First-principles data

Compound  System  Method  Remark  Result
m-HfO2  Lu-for-Hf substitution (LuHf), charge -1, atom: O with 2 Hf at 2.00 to 2.08 Å and 1 Lu at 2.14 Å, 2.1 Å from the defect  r2SCAN ΔSCF  such values missed their lab check  O 1s BE shift referenced to the same crystallographic site in the pristine host -0.55 eV; O 1s core-level binding energy shift relative to the average over O sites in the perfect crystal -0.79 eV; initial-state O 1s binding-energy shift with respect to the corresponding site in the pristine crystal -0.59 eV; ΔEB(O 1s) due to final-state effects (vs. the same site in the pristine host) 0.04 eV
indium gallium oxide (amorphous, 1 In per 5 Ga)  O atom (neighbours Ga at 1.86 Å (which has 4 O), Ga at 1.90 Å (4 O), In at 2.09 Å (5 O); 2.36 Å from the defect) at an O vacancy holding one H (charge +1; as H on metal; the missing O was bonded to 1 In and 2 Ga; nearest metals Ga at 1.7 Å, In at 2.1 Å, Ga at 2.3 Å, Ga at 3.2 Å and Ga at 3.4 Å)  HSE06 ΔSCF on r2SCAN geometries  not checked against measurements; a learned potential made the glass; without the cell's charged background, about 0.2 eV higher per unit of positive charge  O 1s binding energy relative to the average for oxygen in the defect-free film 0.62 eV
ZrO2 on Al2O3 (both amorphous)  O atom (bonded to 3 Zr at 2.08 to 2.19 Å; 2.8 Å from the defect's centre; 4.0 Å into the amorphous ZrO2 from the interface) at an O vacancy (charge +2; 5.5 Å into the amorphous ZrO2 from the interface) in a stack  PBEsol ΔSCF on HSE06 geometries  atoms' shifts narrowly missed their lab check; one small model of the interface; includes a wider rearrangement of the stack  change in the same atom's O 1s binding energy on introducing the defect 0.05 eV; ΔEB^initial(O 1s) vs. the same atom without the defect -0.07 eV; core-hole screening contribution to the O 1s shift with respect to the same atom in the absence of the defect 0.12 eV
SiO2/Si(001) (model 3)  O atom (bonded to 2 Si at 1.61 Å with an angle of 140°; 3.6 Å from the defect's centre; 3.0 Å into the amorphous SiO2 from the interface) at a Si dangling bond (backed by three Si, a centre of the Pb family) with added SH (charge 0; 0.3 Å into the amorphous SiO2 from the interface) in a stack  PBEsol ΔSCF on HSE06 geometries  atoms' shifts narrowly missed their lab check; one small model of the interface  ΔBE(O 1s) vs. the interior mean of defect-free amorphous SiO2 -0.34 eV; initial-state term of the O 1s XPS chemical shift, measured from the mean peak position within the amorphous SiO2 layer of the model without the defect -0.19 eV; screening contribution to the O 1s binding-energy shift with respect to the average inside the a-SiO2 without the defect -0.15 eV